When InGa3N3As [Cm] (+3% biaxial strain in the (010) plane) is calculated with r2SCAN+D3(BJ), the volume per atom is 15.1 Å³/atom.
When MoCa3O6 [C2/m] is calculated with DD-RSH-CAM, the calculated smallest valence-to-conduction band gap at the same k-point is 4.846 eV.
When AlCu2 [C2/m] (at the lattice parameters of Ag2Al) is calculated with r2SCAN, the mean nearest-neighbour distance is 2.746 angstrom and the average distance from the Cu site to its 12 nearest neighbors is 2.854 angstrom.
We ran AM05 on SnIn2Ni3 [P6/mmm] and found that its formation energy from the elements is -0.25 eV per atom.
When Cu3Nb [Pm-3m] is calculated with SevenNet-0 (machine-learned potential), the volume per atom is 13.5 Å³/atom.
We ran G0W0+BSE on KB3S5 [P1] (uniaxial [010] strain of -1.2%) and found that its Eb^exc of the direct-exciton ground state is 0.978 eV, its photon energy of the first optically allowed exciton resonance is 3.716 eV and its index of refraction n at a wavelength of 589 nm accounting for electron-hole attraction is 2.106.
We ran PET-MAD-S 1.6 (machine-learned potential) on IrTaGe [F-43m] (remark: without LO-TO splitting) and found that its ω_max(Γ) is 212 cm-1.
When PdRuO2 [R-3m] is calculated with HSE06, the volume per atom is 11.3 Å³/atom.
We ran HSE12s on PdNi3Si4 [Amm2] (+1% biaxial strain in the (100) plane) and found that its density of states N(E) averaged over approximately EF ± 0.2 eV is 0.194 states/eV per atom.
We ran optB86b-vdW on WRu2Ni [P4/mmm] (+1% uniaxial strain along [001]) and found that its density of states N(E) averaged over approximately EF ± 0.2 eV is 0.639 states/eV per atom, its mean carrier speed at the Fermi energy is 4.369 10⁵ m/s, its E(ε) − E(0) is 0.949 meV per atom and its tension-positive uniaxial stress is 2.408 GPa.
We ran r2SCAN on Al2Co [Fm-3m] and found that its bulk elastic modulus is 127 GPa.
When NiRu2 [I4/mmm] is calculated with LDA, the density of states N(E) averaged over approximately EF ± 0.2 eV is 1.216 states/eV per atom and the mean carrier speed at the Fermi energy is 3.735 10⁵ m/s.
We ran AM05 on Pb2Cs2I3Cl2Br [Amm2] and found that its volume per atom is 42.8 Å³/atom.
We ran TM on Zr2Ta4C3 [P31m] and found that its density of states N(E) averaged over approximately EF ± 0.2 eV is 0.760 states/eV per atom.
We ran HSE06 on Zn2MgSrHF7 [Amm2] and found that its formation energy from the elements is -2.74 eV per atom.
We ran HSE12 on Mo3Ir [Pm-3n] (+1% uniaxial strain along [111]) and found that its volume per atom is 15.1 Å³/atom.